DFT results

rhombohedral ordered Mg0.4Hg0.4Zn0.2Se [R3m, rhombohedral] by HLE17 -> hole conductivity effective mass (directional harmonic mean) 0.331 mₑ
trigonal Sr3Ti2SnO9 (strontium titanium tin oxide) [P-3m1, trigonal] by r2SCAN meta-GGA (remark: doubtful) -> hole conductivity effective mass (directional harmonic mean) 1.131 mₑ
triclinic AsS5F [P1, triclinic] by DFT-LDA -> hole conductivity effective mass (directional harmonic mean) 0.611 mₑ
trigonal ordered ZnS0.25Te0.75 [P3m1, trigonal] by PBEsol+D3(BJ) -> hole conductivity effective mass (directional harmonic mean) 0.237 mₑ
rhombohedral ordered AlAs0.4Sb0.6 [R3m, rhombohedral] by DFT (PBEsol) -> hole conductivity effective mass (directional harmonic mean) 0.197 mₑ, G_VRH 32.00 GPa, Hill-averaged Young's modulus 81.31 GPa, elastic stiffness coefficient c11 106.4 GPa, elastic stiffness coefficient c12 36.81 GPa
orthorhombic YHSe2 [Pmn21, orthorhombic] by r2SCAN+D3(BJ) -> hole conductivity effective mass (directional harmonic mean) 0.542 mₑ
Zn4SnSiO8 [F-43m] by DFT (PBEsol) (remark: doubtful) -> hole conductivity effective mass (directional harmonic mean) 2.324 mₑ
orthorhombic ordered Cs0.2K0.8Cl [Immm, orthorhombic] by DFT-LDA (remark: doubtful) -> hole conductivity effective mass (directional harmonic mean) 1.259 mₑ
monoclinic Sc3SbGa4O12 [P2, monoclinic] by r2SCAN meta-GGA -> hole conductivity effective mass (directional harmonic mean) 1.756 mₑ, maximum zone-centre vibrational frequency of the computational cell 773.2 cm-1
tetragonal ordered Sn0.2Si0.8C [I-4, tetragonal] by DFT (PBEsol) -> hole conductivity effective mass (directional harmonic mean) 0.478 mₑ, G_VRH 159.6 GPa, Hill-averaged Young's modulus 379.2 GPa, elastic stiffness coefficient c11 382.7 GPa, elastic stiffness coefficient c12 93.96 GPa
tetragonal HgPbS2 (mercury lead sulfide) [P-4m2, tetragonal] by rVV10 -> hole conductivity effective mass (directional harmonic mean) 0.988 mₑ
rhombohedral Cd3Zn4Se7 (cadmium zinc selenide) [R3m, rhombohedral] by DFT-LDA -> hole conductivity effective mass (directional harmonic mean) 0.207 mₑ
trigonal Rb2PdF6 (rubidium palladium fluoride) [P-3m1, trigonal] by r2SCAN meta-GGA (remark: doubtful) -> hole conductivity effective mass (directional harmonic mean) 7.306 mₑ
HHgCl3 [P-1] by SCAN+rVV10 (remark: doubtful) -> hole conductivity effective mass (directional harmonic mean) 1.667 mₑ
rhombohedral SrB2SiO6 [R-3, rhombohedral] by TASK (remark: doubtful) -> hole conductivity effective mass (directional harmonic mean) 2.291 mₑ
trigonal Cs3ClI2 [P-3m1, trigonal] by r2SCAN+D4 -> hole conductivity effective mass (directional harmonic mean) 1.834 mₑ